{"formula": "wurtzite Ga0.67Sc0.33N(0001) film sandwiched between Al-terminated NiAl(001) electrodes under short-circuit conditions", "case": "N = 8 cation planes, zigzag-chain ordering of the minority cation, NiAl (CsCl type) strained to the film, sharp interfaces, monodomain, planes counted along P", "xc": "r2SCAN+rVV10", "remark": "not checked against measurements", "electronic density of states D(E_F) in cation layer 1 [per eV per cation]": 0.024, "electronic density of states D(E_F) in cation layer 2 [per eV per cation]": 0.0023, "electronic density of states D(E_F) in cation layer 3 [per eV per cation]": 0.00055, "electronic density of states D(E_F) in cation layer 4 [per eV per cation]": 0.00014, "electronic density of states D(E_F) in cation layer 5 [per eV per cation]": 0.00017, "electronic density of states D(E_F) in cation layer 6 [per eV per cation]": 0.0011}
{"formula": "a shorted capacitor of tetragonal (P4mm) PbTiO3 (001) between Pt(001) electrodes", "case": "17 cation planes thick, ending in PbO, fcc Pt strained to fit the film, abrupt single-domain model, with Ba in place of all the outermost cations at its top interface, polarized away from the top interface, planes counted from the interface that the polarization points away from", "xc": "r2SCAN+rVV10", "remark": "not checked against measurements", "electronic density of states D(E_F) in cation layer 1 [per eV per cation]": 0.022, "electronic density of states D(E_F) in cation layer 2 [per eV per cation]": 0.0028, "electronic density of states D(E_F) in cation layer 3 [per eV per cation]": 0.00029, "electronic density of states D(E_F) in cation layer 4 [per eV per cation]": 0.00011, "electronic density of states D(E_F) in cation layer 5 [per eV per cation]": 8.7e-06, "electronic density of states D(E_F) in cation layer 6 [per eV per cation]": 5.1e-06}
{"formula": "shorted capacitor of wurtzite Al0.67Sc0.33N (0001) on Mo(110) and under Ru(0001)", "case": "8 cation planes thick, ordered alloy with zigzag chains of the rarer cation, bcc Mo and hcp Ru strained to fit the film, abrupt single-domain model, polarized toward the top interface, planes counted from the interface that the polarization points away from", "xc": "r2SCAN+rVV10", "remark": "not checked against measurements", "electronic density of states D(E_F) in cation layer 1 [per eV per cation]": 0.040, "electronic density of states D(E_F) in cation layer 2 [per eV per cation]": 0.0040, "electronic density of states D(E_F) in cation layer 3 [per eV per cation]": 0.00053, "electronic density of states D(E_F) in cation layer 4 [per eV per cation]": 9e-05, "electronic density of states D(E_F) in cation layer 5 [per eV per cation]": 0.00024, "electronic density of states D(E_F) in cation layer 6 [per eV per cation]": 0.0015}
{"formula": "short-circuited TiB2(0001)/Ga0.67Sc0.33N(0001)/TiB2(0001) capacitor with a wurtzite film and Ti-terminated electrodes", "case": "8 cation planes thick, ordered alloy with zigzag chains of the rarer cation, AlB2-type TiB2 strained to fit the film, single domain, planes counted from the interface that the polarization points away from", "xc": "r2SCAN+rVV10", "remark": "not checked against measurements; the electrode is strained by up to 5.3%; an interface reacted", "electronic density of states D(E_F) in cation layer 1 [per eV per cation]": 0.19, "electronic density of states D(E_F) in cation layer 2 [per eV per cation]": 0.074, "electronic density of states D(E_F) in cation layer 3 [per eV per cation]": 0.0085, "electronic density of states D(E_F) in cation layer 4 [per eV per cation]": 0.0017, "electronic density of states D(E_F) in cation layer 5 [per eV per cation]": 0.00069, "electronic density of states D(E_F) in cation layer 6 [per eV per cation]": 0.0054}
{"formula": "a shorted capacitor of wurtzite AlN (0001) between Ru(0001) electrodes", "case": "8 cation planes thick, hcp Ru strained to fit the film, abrupt single-domain model, with 1/3 N added for each outermost cation at its top interface, polarized toward the top interface, planes counted from the interface that the polarization points away from", "xc": "r2SCAN+rVV10", "remark": "not checked against measurements", "electronic density of states D(E_F) in cation layer 1 [per eV per cation]": 0.0060, "electronic density of states D(E_F) in cation layer 2 [per eV per cation]": 0.00060, "electronic density of states D(E_F) in cation layer 3 [per eV per cation]": 5.9e-05, "electronic density of states D(E_F) in cation layer 4 [per eV per cation]": 9.6e-06, "electronic density of states D(E_F) in cation layer 5 [per eV per cation]": 2.4e-05, "electronic density of states D(E_F) in cation layer 6 [per eV per cation]": 0.00028}
{"formula": "shorted ZrO2-based FeCAP (Pca21 phase, (111) orientation) with Pd(111) electrodes", "case": "film 6 cation planes thick, fcc Pd electrodes strained to fit it, ideal sharp interfaces, uniformly polarized single domain, P referenced to the cubic fluorite structure, first plane at the interface the polarization points away from", "xc": "r2SCAN+rVV10", "remark": "not checked against measurements", "electronic density of states D(E_F) in cation layer 1 [per eV per cation]": 0.032, "electronic density of states D(E_F) in cation layer 2 [per eV per cation]": 0.0020, "electronic density of states D(E_F) in cation layer 3 [per eV per cation]": 0.00011, "electronic density of states D(E_F) in cation layer 4 [per eV per cation]": 0.00013, "electronic density of states D(E_F) in cation layer 5 [per eV per cation]": 0.0022, "electronic density of states D(E_F) in cation layer 6 [per eV per cation]": 0.034}
{"formula": "(111)-oriented polar orthorhombic Hf0.5Zr0.5O2 (space group Pca2_1) between short-circuited (0001)-oriented ruthenium electrodes", "case": "6 cation planes thick, ordered alloy, hcp Ru strained to fit the film, abrupt single-domain model, polarization counted from cubic fluorite, with Zn in place of all the outermost cations and 1 O removed for each outermost cation at its top interface, polarized away from the top interface, planes counted from the interface that the polarization points away from", "xc": "r2SCAN+rVV10", "remark": "not checked against measurements", "electronic density of states D(E_F) in cation layer 1 [per eV per cation]": 0.096, "electronic density of states D(E_F) in cation layer 2 [per eV per cation]": 0.0091, "electronic density of states D(E_F) in cation layer 3 [per eV per cation]": 0.00045, "electronic density of states D(E_F) in cation layer 4 [per eV per cation]": 0.00031, "electronic density of states D(E_F) in cation layer 5 [per eV per cation]": 0.0056, "electronic density of states D(E_F) in cation layer 6 [per eV per cation]": 0.12}
{"formula": "wurtzite Al0.67Sc0.33N(0001) film sandwiched between two Ir(111) electrodes under short-circuit boundary conditions", "case": "8 cation planes thick, ordered alloy with zigzag chains of the rarer cation, fcc Ir strained to fit the film, abrupt single-domain model, polarized from bottom to top, with one N vacancy in the outermost layer at the top interface, one per 55 Å², neutral cell, planes counted from the interface that the polarization points away from", "xc": "r2SCAN+rVV10", "remark": "not checked against measurements", "electronic density of states D(E_F) in cation layer 1 [per eV per cation]": 0.039, "electronic density of states D(E_F) in cation layer 2 [per eV per cation]": 0.0031, "electronic density of states D(E_F) in cation layer 3 [per eV per cation]": 0.00061, "electronic density of states D(E_F) in cation layer 4 [per eV per cation]": 9.5e-05, "electronic density of states D(E_F) in cation layer 5 [per eV per cation]": 0.00017, "electronic density of states D(E_F) in cation layer 6 [per eV per cation]": 0.00049}
{"formula": "a shorted capacitor of polar (Pca21) Hf0.5Zr0.5O2 (001) between Ta-ended TaC(111) electrodes", "case": "8 cation planes thick, ordered alloy, rock-salt TaC strained to fit the film, abrupt single-domain model, polarization counted from cubic fluorite, polarized from bottom to top, with one O moved from the film's outermost layer into the electrode at the bottom interface, one per 79 Å², neutral cell, planes counted from the interface that the polarization points away from", "xc": "r2SCAN+rVV10", "remark": "not checked against measurements", "electronic density of states D(E_F) in cation layer 1 [per eV per cation]": 0.24, "electronic density of states D(E_F) in cation layer 2 [per eV per cation]": 0.016, "electronic density of states D(E_F) in cation layer 3 [per eV per cation]": 0.00091, "electronic density of states D(E_F) in cation layer 4 [per eV per cation]": 7.7e-05, "electronic density of states D(E_F) in cation layer 5 [per eV per cation]": 6.2e-05, "electronic density of states D(E_F) in cation layer 6 [per eV per cation]": 0.00088}
{"formula": "a shorted capacitor of tetragonal (P4mm) BaTiO3 (001) between Al(001) electrodes", "case": "16 cation planes thick, ending in TiO2 below and BaO above, fcc Al strained to fit the film, started as one domain, polarized away from the top interface, planes counted from the interface that the polarization points away from", "xc": "r2SCAN+rVV10", "remark": "not checked against measurements; an electrode reconstructed", "electronic density of states D(E_F) in cation layer 1 [per eV per cation]": 0.020, "electronic density of states D(E_F) in cation layer 2 [per eV per cation]": 0.58, "electronic density of states D(E_F) in cation layer 3 [per eV per cation]": 0.0060, "electronic density of states D(E_F) in cation layer 4 [per eV per cation]": 0.40, "electronic density of states D(E_F) in cation layer 5 [per eV per cation]": 0.0046, "electronic density of states D(E_F) in cation layer 6 [per eV per cation]": 0.34}
{"formula": "(001)-oriented polar orthorhombic Hf0.5Zr0.5O2 (space group Pca2_1) between short-circuited (110)-oriented tungsten electrodes", "case": "8 cation planes thick, ordered alloy, bcc W strained to fit the film, abrupt single-domain model, polarization counted from cubic fluorite, with Zr in place of all the outermost cations at its top interface, polarized away from the top interface, planes counted from the interface that the polarization points away from", "xc": "r2SCAN+rVV10", "remark": "not checked against measurements", "electronic density of states D(E_F) in cation layer 1 [per eV per cation]": 0.090, "electronic density of states D(E_F) in cation layer 2 [per eV per cation]": 0.0058, "electronic density of states D(E_F) in cation layer 3 [per eV per cation]": 0.00028, "electronic density of states D(E_F) in cation layer 4 [per eV per cation]": 2.3e-05, "electronic density of states D(E_F) in cation layer 5 [per eV per cation]": 4.9e-05, "electronic density of states D(E_F) in cation layer 6 [per eV per cation]": 0.00059}
{"formula": "a shorted capacitor of tetragonal (P42/nmc) HfO2 (100) between Rh(110) electrodes", "case": "8 cation planes thick, clamped to the polar phase's lattice, pseudocubic indices, fourfold axis in the plane along the polar phase's long axis, fcc Rh strained to fit the film, abrupt single-domain model, planes counted from an interface, mean of both sides", "xc": "r2SCAN+rVV10", "remark": "not checked against measurements", "electronic density of states D(E_F) in cation layer 1 [per eV per cation]": 0.0845, "electronic density of states D(E_F) in cation layer 2 [per eV per cation]": 0.00415, "electronic density of states D(E_F) in cation layer 3 [per eV per cation]": 0.000385, "electronic density of states D(E_F) in cation layer 4 [per eV per cation]": 3.15e-05}